First-principles data

crystal & case & method & remark & result \\
\hline
a-Ga-Zn-O (cation ratio Ga:Zn = 1:5) & Zn atom (bonded to 4 O; 3.44 Å from the defect) at an O vacancy with one H 2.3 Å away (charge -1; as H on metal; the missing O was bonded to 2 Ga and 1 Zn; the metals nearest to the vacant site are Ga at 1.6 Å, Ga at 1.8 Å, Zn at 2.5 Å, Zn at 2.9 Å and Zn at 3.3 Å) & HSE06 on r2SCAN geometries & such values missed their lab check; a learned potential made the glass; metals trap two of the electrons, and in HSE06 such forms are almost never as stable as charge +1 & ⁶⁷Zn C_Q -17.6 MHz \\
a-In-Zn-O (cation ratio In:Zn = 1:5) & Zn atom (bonded to 4 O at 1.92 to 1.98 Å), defect-free, melt-quenched sample 6 & r2SCAN with semicore states & such values missed their lab check; a learned potential made the glass & ⁶⁷Zn C_Q -8.9 MHz \\
amorphous In-Ga-Zn oxide (In:Ga:Zn = 1:3:6) & Zn atom (bonded to 4 O at 1.90 to 2.32 Å), defect-free, quenched sample 8 & r2SCAN with semicore states & such values missed their lab check; a learned potential made the glass; the sign means little, as η is near 1 & ⁶⁷Zn C_Q 33.0 MHz \\
amorphous In-Ga-Zn oxide (In:Ga:Zn = 2:1:3) & Zn atom (with a share of the trapped electrons; neighbours O at 2.00, 2.02 and 2.09 Å; nearest metal In at 2.70 Å; 4.98 Å from the defect) at interstitial H (charge -1; as a hydroxyl; nearest metals Zn at 2.5 Å, Zn at 2.5 Å, In at 2.7 Å, Ga at 2.7 Å and Zn at 3.2 Å) & LAK on r2SCAN geometries & such values missed their lab check; a learned potential made the glass; it may ionize in a larger cell; metals trap two of the electrons, and in HSE06 such forms are almost never as stable as charge +1 & ⁶⁷Zn C_Q 9.7 MHz; η (EFG) 0.67 \\
a-In–Ga–Zn–O with cation ratio In:Ga:Zn = 1:1:2 & Zn atom (bonded to 3 O; 3.65 Å from the defect) at interstitial H (charge +1; as a hydroxyl; nearest metals Zn at 2.4 Å, Zn at 2.6 Å, Ga at 2.6 Å, In at 2.8 Å and Ga at 2.8 Å) & r2SCAN meta-GGA & such values missed their lab check; a learned potential made the glass & ⁶⁷Zn C_Q 53.5 MHz; η (EFG) 0.13 \\
amorphous InGaZnO$_4$ generated with a cooling rate of 270 K/ps & Zn atom (bonded to 4 O; 2.56 Å from the defect) at interstitial H (charge +1; as a hydroxyl; nearest metals Zn at 2.3 Å, Zn at 2.6 Å, In at 2.7 Å, Ga at 2.7 Å and Zn at 2.7 Å) & LAK on r2SCAN geometries & such values missed their lab check; a learned potential made the glass; the sign means little, as η is near 1 & ⁶⁷Zn C_Q 44.4 MHz \\
a-In-Zn-O (cation ratio In:Zn = 1:2) & Zn atom (bonded to 4 O at 1.96 to 2.06 Å), defect-free, melt-quenched sample 3 & LAK on r2SCAN geometries & such values missed their lab check; a learned potential made the glass; the sign means little, as η is near 1 & ⁶⁷Zn C_Q 11.8 MHz \\
a-In-Zn-O (cation ratio In:Zn = 1:3) & Zn atom (bonded to 4 O; 2.95 Å from the defect) at interstitial H (charge -1; as a hydroxyl; nearest metals Zn at 2.5 Å, In at 2.5 Å, Zn at 2.6 Å, In at 2.7 Å and Zn at 2.7 Å) & LAK on r2SCAN geometries & such values missed their lab check; a learned potential made the glass; it may ionize in a larger cell; metals trap two of the electrons, and in HSE06 such forms are almost never as stable as charge +1 & ⁶⁷Zn C_Q 28.0 MHz \\
a-In-Zn-O (cation ratio In:Zn = 1:1) & Zn atom (bonded to 4 O at 1.89 to 2.05 Å), defect-free, melt-quenched sample 5 & LAK on r2SCAN geometries & such values missed their lab check; a learned potential made the glass; the sign means little, as η is near 1 & ⁶⁷Zn C_Q -20.7 MHz \\
amorphous In-Ga-Zn oxide (In:Ga:Zn = 1:2:1) & Zn atom (bonded to 5 O; 3.51 Å from the defect) at interstitial H (charge +1; as a hydroxyl; nearest metals Ga at 2.4 Å, Ga at 2.5 Å, In at 2.6 Å, Ga at 2.7 Å and In at 3.0 Å) & r2SCAN meta-GGA & such values missed their lab check; a learned potential made the glass & ⁶⁷Zn C_Q 11.5 MHz; η (EFG) 0.31 \\
a-In-Zn-O (cation ratio In:Zn = 5:1) & Zn atom (bonded to 5 O at 1.98 to 2.10 Å), defect-free, melt-quenched sample 5 & LAK on r2SCAN geometries & such values missed their lab check; a learned potential made the glass & ⁶⁷Zn C_Q 15.5 MHz \\
a-In–Ga–Zn–O with cation ratio In:Ga:Zn = 2:1:2 & Zn atom (bonded to 5 O; 2.49 Å from the defect) at interstitial H (charge +1; as a hydroxyl; nearest metals Zn at 2.3 Å, Ga at 2.5 Å, Zn at 2.5 Å, In at 2.7 Å and Ga at 2.9 Å) & HSE06 on r2SCAN geometries & such values missed their lab check; a learned potential made the glass & ⁶⁷Zn C_Q 27.8 MHz \\
a-Ga-Zn-O (cation ratio Ga:Zn = 1:2) & Zn atom (bonded to 3 O; to 4 O without the defect; 2.67 Å from the defect) at interstitial H (charge -1; as H on metal; nearest metals Zn at 1.7 Å, Ga at 1.7 Å, Zn at 2.7 Å, Zn at 3.0 Å and Zn at 3.1 Å) & r2SCAN meta-GGA & such values missed their lab check; a learned potential made the glass; usually not the lowest form at this charge & ⁶⁷Zn C_Q 50.7 MHz; η (EFG) 0.49 \\
a-Ga-Zn-O (cation ratio Ga:Zn = 1:1) & Zn atom (bonded to 3 O and 1 H; to 4 O without the defect; 1.81 Å from the defect) at an O vacancy holding two H (charge 0; as two H on metals; the missing O was bonded to 2 Ga and 1 Zn; nearest metals Ga at 1.8 Å, Ga at 2.1 Å, Zn at 2.1 Å, Ga at 3.5 Å and Zn at 3.7 Å) & HSE06 on r2SCAN geometries & such values missed their lab check; a learned potential made the glass & ⁶⁷Zn C_Q 24.8 MHz \\
a-In–Ga–Zn–O with cation ratio In:Ga:Zn = 1:1:4 & Zn atom (bonded to 4 O at 1.92 to 2.08 Å), defect-free, melt-quenched sample 6 & LAK on r2SCAN geometries & such values missed their lab check; a learned potential made the glass & ⁶⁷Zn C_Q 21.1 MHz \\
a-In-Zn-O (cation ratio In:Zn = 2:1) & Zn atom (neighbours O at 1.91, 1.97, 2.04 and 2.06 Å; nearest metal Zn at 2.89 Å; 3.25 Å from the defect) at interstitial H (charge +1; as a hydroxyl; nearest metals Zn at 2.4 Å, In at 2.6 Å, In at 2.8 Å, In at 2.9 Å and In at 3.0 Å) & HSE06 on r2SCAN geometries & such values missed their lab check; a learned potential made the glass; the structure isn't a minimum in HSE06 & ⁶⁷Zn C_Q 29.1 MHz; η (EFG) 0.82 \\
a-In–Ga–Zn–O with cation ratio In:Ga:Zn = 5:1:6 & Zn atom (bonded to 5 O; to 4 O without the defect; 2.34 Å from the defect) at an O vacancy with one H 3.7 Å away (charge -1; as H on metal; the missing O was bonded to 2 In and 2 Zn; the metals nearest to the vacant site are Zn at 1.8 Å, In at 2.0 Å, Zn at 2.3 Å, In at 2.7 Å and In at 3.4 Å) & LAK on r2SCAN geometries & such values missed their lab check; a learned potential made the glass; it may ionize in a larger cell; metals trap two of the electrons, and in HSE06 such forms are almost never as stable as charge +1 & ⁶⁷Zn C_Q 34.3 MHz \\
a-In–Ga–Zn–O with cation ratio In:Ga:Zn = 1:4:1 & Zn atom (bonded to 4 O at 1.90 to 2.05 Å), defect-free, melt-quenched sample 4 & LAK on r2SCAN geometries & such values missed their lab check; a learned potential made the glass & ⁶⁷Zn C_Q 19.5 MHz \\
a-In–Ga–Zn–O with cation ratio In:Ga:Zn = 4:2:3 & Zn atom (bonded to 5 O; 3.72 Å from the defect) at an O vacancy (charge 0; the missing O was bonded to 2 In and 1 Zn; nearest metals In at 1.8 Å, Zn at 2.0 Å, In at 2.1 Å, In at 3.5 Å and Ga at 3.5 Å) & HSE06 on r2SCAN geometries & such values missed their lab check; a learned potential made the glass & ⁶⁷Zn C_Q 21.5 MHz \\
a-Ga-Zn-O (cation ratio Ga:Zn = 2:1) & Zn atom (bonded to 5 O; to 4 O without the defect; 2.62 Å from the defect) (the higher in coupling of 2 such) at interstitial H (charge +1; as a hydroxyl; nearest metals Ga at 2.3 Å, Zn at 2.6 Å, Zn at 2.6 Å, Ga at 3.0 Å and Zn at 3.3 Å) & LAK on r2SCAN geometries & such values missed their lab check; a learned potential made the glass & ⁶⁷Zn C_Q 34.3 MHz \\